Simulation summary

vacancy-ordered double perovskite cesium chlorostannate in Fm3̄m, cubic, -3% (110) biaxial strain; PBE (remark: doubtful); reciprocal of the direction-averaged inverse hole effective mass 2.023 m0
Pb₂Nb₂O₇ pyrochlore, -2.4% (001) biaxial strain, out-of-plane dimension fixed; LDA; reciprocal of the direction-averaged inverse hole effective mass 1.500 m0